With rev-vdW-DF2, we obtain for CH3C(CH3)C(CH3)CH3* on Al/Ru-terminated RuAl(110) a d(C_ads–Ru_surf), shortest of 2.27 angstrom and a longest C-C bond length in the adsorbate of 1.52 angstrom.